DFT results

According to r²SCAN+rVV10, antipolar orthorhombic (Pbca) ZrO2 with Sr on 6.25% of the cation sites and Nb on 12.5% of the cation sites (stress-free, one quasi-random Zr26Nb4Sr2O64 cell) has an effective coordination number of O of 3.3 and a mean interatomic distance from O to its bonded neighbors of 2.132 Å.
At the r²SCAN+rVV10 level, La,W co-doped antipolar orthorhombic Pbca ZrO2 with 12.5% La and 6.25% W on the cation sites (relaxed lattice parameters and positions (zero stress), one Zr26La4W2O64 SQS, no configurational averaging) shows an effective coordination number of O of 3.1 and a mean interatomic distance from O to its bonded neighbors of 2.138 Å.
According to r²SCAN+rVV10, tetragonal (P42/nmc) HfO2 with Sc on 3.12% of the cation sites and P on 3.12% of the cation sites (stress-free, one quasi-random Hf30ScPO64 cell) has an effective coordination number of O of 3.2 and a mean interatomic distance from O to its bonded neighbors of 2.094 Å.
At the r²SCAN+rVV10 level, (Li, Sc)-codoped ZnO in the rocksalt structure (8.33% and 8.33% of cation sites, respectively) (relaxed lattice parameters and positions (zero stress), one Zn40Li4Sc4O48 SQS, no configurational averaging) shows an effective coordination number of O of 5.9 and a mean interatomic distance from O to its bonded neighbors of 2.128 Å.